Q: What does PBEsol give for the point defect Bi_Pb in La2PbTiO6 (space group R3) (1 out of 4)?
A: The ΔE_sub is 0.99 eV.

Q: What does PBEsol give for Pd substituting for Cu (next to 5 Al, 2 Cu and 3 Pt) in Pt2Cu3Al4 (space group P2/m) (1 in 12)?
A: The ΔE_sub is -1.13 eV.

Q: What does r2SCAN give for Ni substituting for Rh in LaRhSb2 (space group C2/m) (1 in 8)?
A: The ΔE_sub is 0.28 eV.

Q: What does r2SCAN give for the point defect Cd_Al (next to 8 Al and 2 Ga) in ordered Al0.5Ga0.5 (space group Amm2) (1 out of 15)?
A: The ΔE_sub is 0.38 eV.

Task: estimate the r2SCAN+rVV10 result for the point defect Ni_Cu in CuBS2 (space group I-42d) (1 out of 8).
Answer: ΔE_sub 0.25 eV

Task: estimate the MACE-MPA-0 (machine-learned potential) result for Ta substituting for V in VMo2S4 (space group P-1) (1 in 4).
Answer: ΔE_sub 0.32 eV

Task: estimate the PBEsol result for Se substituting for Si (site 2 of 2) in alpha-SrSiO3 (space group C2/c) (1 in 6).
Answer: ΔE_sub 7.69 eV

Task: estimate the r2SCAN+D3(BJ) result for Mo substituting for Nb (next to 6 Nb and 2 Ti) in TiNb8 (space group I4/mmm) (1 in 24).
Answer: ΔE_sub -0.26 eV

Task: estimate the r2SCAN result for Ag substituting for Hf in cubic Hf3N4 (space group I-43d) (1 in 24) (remark: doubtful).
Answer: ΔE_sub 9.25 eV

Q: What does r2SCAN+rVV10 give for Ti substituting for Sc in Mg2ScTaO6 (space group R3) (1 in 4) (remark: doubtful: it includes the strain energy of another functional's geometry)?
A: The ΔE_sub is 2.14 eV.

Q: What does r2SCAN give for Pt substituting for Sn in chalcopyrite CdSnP2 (space group I-42d) (1 in 8)?
A: The ΔE_sub is 1.05 eV.

Q: What does PET-OMAD-S (machine-learned potential) give for the point defect Cd_Tl in Li2Tl (space group Cmcm) (1 out of 12)?
A: The ΔE_sub is 0.16 eV.